Calculated properties

With GGA-PBEsol, we obtain for a (11-20) slab of CoPt2Pd in R-3m, rhombohedral (4.1 Å thin film) a density of states within about 0.2 eV of the Fermi level of 1.506 states/eV per atom, a spin polarisation near the Fermi level of -61.34 % and a largest spin moment on one atom of 2.160 μB.
Calculations on La2NiAl4Ge2 in I4/mmm with LDA yield a density of states within about 0.2 eV of the Fermi level of 0.555 states/eV per atom.
With HSE, we obtain for a slab cut parallel to the (001) plane of Ir2Ni (film thickness ~12 Å, {110}-oriented with respect to the parent cubic axes, Cu in place of the outermost Ir) a density of states within about 0.2 eV of the Fermi level of 0.721 states/eV per atom.
With r²SCAN+D3(BJ), we obtain for a (10-10) slab of Zr6AlAs2 in P-62m, hexagonal (6.3 Å thin film) a density of states within about 0.2 eV of the Fermi level of 1.308 states/eV per atom.
Calculations on a slab cut parallel to the (0001) plane of MnAu3 (thickness ≈ 9 Å, Pd substituted for the outermost Au) with HSE (remark: doubtful) yield a density of states within about 0.2 eV of the Fermi level of 0.312 states/eV per atom and a spin polarisation near the Fermi level of -8.66 %.
With GGA-PBEsol, we obtain for the (11-20) surface of IrZnIn2 in P63/mmc (11.1 Å film) a density of states within about 0.2 eV of the Fermi level of 0.386 states/eV per atom.
Calculations on a (1 0 0) slab of YZrGe in P4/nmm, tetragonal (16.5 Å thin film) with GGA-PBEsol yield a density of states within about 0.2 eV of the Fermi level of 1.056 states/eV per atom.
With r²SCAN+D4, we obtain for a (0 1 0) slab of Sr4Ca3Au2 in C2/m, monoclinic (4.1 Å thin film) (remark: doubtful) a density of states within about 0.2 eV of the Fermi level of 0.540 states/eV per atom.
Calculations on Ti4IrAu in P4/mmm, tetragonal with r²SCAN+SOC yield a density of states within about 0.2 eV of the Fermi level of 0.452 states/eV per atom.
With HSE, we obtain for a (0 0 1) slab of cubic Zr2C (7.0 Å thin film) a density of states within about 0.2 eV of the Fermi level of 0.486 states/eV per atom.
Calculations on a (0001) slab of La3Co3Sb in P63/m, hexagonal (4.2 Å thin film) with r²SCAN yield a density of states within about 0.2 eV of the Fermi level of 0.542 states/eV per atom and a largest spin moment on one atom of 0.000 μB.
With N12, we obtain for a (1 1 0) slab of Y8IrZn2 in C2/m, monoclinic (9.6 Å thin film) a density of states within about 0.2 eV of the Fermi level of 1.260 states/eV per atom.
Calculations on the (110) surface of TiMnAl2 in P4/mmm (7.8 Å film) with SOGGA yield a density of states within about 0.2 eV of the Fermi level of 0.972 states/eV per atom, a spin polarisation near the Fermi level of -19.27 % and a largest spin moment on one atom of 3.335 μB.
Calculations on the (010) surface of LaCo2Zn5 in Immm (10.8 Å film) with BEEF-vdW yield a density of states within about 0.2 eV of the Fermi level of 0.567 states/eV per atom.
With LDA, we obtain for a (1 0 1) slab of BaRh2Ge2 in I4/mmm, tetragonal (7.9 Å thin film) a density of states within about 0.2 eV of the Fermi level of 0.702 states/eV per atom.
Calculations on a (11-20) slab of ordered Ba0.75Ca0.25 in P-6m2, hexagonal (6.3 Å thin film) with LDA (remark: doubtful: a label or description may not fit the structure that was computed) yield a density of states within about 0.2 eV of the Fermi level of 1.809 states/eV per atom.